Ba2TlSbO6 [#123], P4/mmm order with 33% unlike pairs by PBE0 (remark: doubtful: it includes the strain energy of another functional's geometry) -> energy relative to the Fm-3m order 71.55 meV/atom